Simulation summary

Al1 Se1 Te3 Y1 Zn1 in P1 / hybrid DFT (HSE06) / calculated band gap: 2.0 eV
SnHg3S4 in P-43m, +2% biaxial strain in the (001) plane, other dimensions held / evGW0@PBEsol / calculated band gap: 0.9 eV
CSe2 in P42/mnm, started as P42/mnm / GW (G0W0@r2SCAN) / calculated band gap: 4.9 eV
Zn2SnGeAsSb3 in P1, at 1 GPa / DFT (r2SCAN) / calculated band gap: 0.2 eV
In6 O12 W1 in R-3, biaxial ε∥ = +0.8%, (10-10) plane / hybrid DFT (HSE06) / calculated band gap: 3.6 eV
Ag1 Ga1 S3 Zn1 in Cm / hybrid DFT (HSE06) / calculated band gap: 1.9 eV
Al6 As1 N5 in R3 / DD-RSH-CAM / calculated band gap: 3.5 eV
NiSi2P3 in Cc / AM05 / calculated band gap: 0.0 eV
Fe1 O6 Sc2 V1 in R3 / optB86b-vdW / calculated band gap: 0.0 eV
Al1 Mn1 in Pm-3m, +1.5% [111] uniaxial strain, lateral dimensions fixed / hybrid DFT (HSE06) / calculated band gap: 0.0 eV
Ba2GeO2S2 in P21/m / GW (G0W0@r2SCAN) / calculated band gap: 4.8 eV
I3 Sb1 in C2/m / hybrid DFT (HSE06) / calculated band gap: 2.4 eV; vs experimental value: I3 Sb1 (R-3): band gap 2.2 eV
Ag1 Cu2 Ni1 in P2/m, biaxial ε∥ = +2%, (100) plane / DFT (LDA) / calculated band gap: 0.0 eV
Ba2 Cr2 Cu2 S5 Te1 in Pm / hybrid DFT (HSE06) / calculated band gap: 1.3 eV
Al6MoO12 in R-3 / DFT (r2SCAN) / calculated band gap: 2.8 eV
Co1 Fe1 Ru4 Sc6 in P4/mmm / AM05 / calculated band gap: 0.0 eV
La1 Mn1 P2 Ru1 in C2 / vdW-DF-C09 / calculated band gap: 0.0 eV
C1 Ge3 Si2 in P3m1 / r2SCAN+SOC / calculated band gap: 0.0 eV
Al1 Co1 Pt1 Ti1 in F-43m, under uniaxial strain of +1.2% in the [001] direction / PBEsol+DMFT / calculated band gap: 0.0 eV
Ga1 Na1 Te2 in P-4m2 / B1WC / calculated band gap: 1.2 eV
Al3 Fe5 in Im-3m / HSEsol / calculated band gap: 0.0 eV
C12H6Se6 in C2/c / DFT (LDA) / calculated band gap: 0.7 eV
Gd3Al5O12 garnet, at the lattice parameters of Gd3Ga5O12 / DFT (PBEsol) / calculated band gap: 3.4 eV; vs experimental value: unstrained Gd3Al5O12 (garnet, Ia-3d): optical gap 5.87 eV (UV/vis absorption)
GaB4P5 in R3m, -0.5% biaxial strain in the (0001) plane / GFN1-xTB (tight binding) / calculated band gap: 0.4 eV
Au2 Co3 Mn2 N1 Ni1 in Fmm2, ε_biax = -2.25% in the (001) plane, all other strains zero / HSEsol / calculated band gap: 0.0 eV
RhC6N6H3 in P-31m, at the lattice parameters of CoC6N6H3 / hybrid DFT (HSE06) / calculated band gap: 7.5 eV
TiSnS4 in I-4 / GLLB-SC / calculated band gap: 2.0 eV
CaLaZn in I4mm / DFT (LDA) / calculated band gap: 0.0 eV
Br2 Cl4 H1 Os1 in C2/m, ε_biax = -3% in the (100) plane, all other strains zero / rev-vdW-DF2 / calculated band gap: 0.0 eV
Ga6 Sr1 in Pm-3m, at the lattice parameters of KGa6 / DFT (PBEsol) / calculated band gap: 0.0 eV
Ge1 La4 Mg3 in P4/mmm / HSE12s / calculated band gap: 0.0 eV
Cu2 K1 Na1 P2 Rb2 in Pm / PBEsol0 / calculated band gap: 2.2 eV